formula  symmetry  system  functional  remark  result
NiPtFe  Amm2, No. 38  -  r²SCAN  doubtful: it includes the strain energy of another functional's geometry  heat of formation -0.2 eV/atom
Ag4Ge2S4TeSe  Cm, No. 8  -2% (001) biaxial strain  PBEsol  -  total energy per atom referenced to zero strain 4.924 meV atom⁻¹; direction-averaged in-plane stress σip (positive for tension) -1.550 GPa
Hg3SnSe4  I-42m, No. 121  +1% axial strain in the [100] direction  HSE06  -  calculated bandgap 0.7 eV
Pt3OsY2Si4  P-4m2, No. 115  +1.2% (001) biaxial strain  r²SCAN-L  -  calculated bandgap 0.0 eV
BiAsO4 (bismuth orthoarsenate)  I41/amd, No. 141  -  EV93  doubtful  harmonic mean of the directional hole effective masses 0.841 mₑ
Ga2Si2S7  C2/m  -  SCAN  -  calculated lowest direct bandgap 1.614 eV
Sn2AuNi3  P6/mmm, No. 191  -  PET-OMat-S (machine-learned potential)  -  lowest ω_opt(Γ) (< 0 if imaginary) 56.37 cm⁻¹
Cd2AgY3  P-3m1, No. 164  -  rev-vdW-DF2  -  D(E) averaged from about 0.2 eV below to about 0.2 eV above EF 1.117 states/eV per atom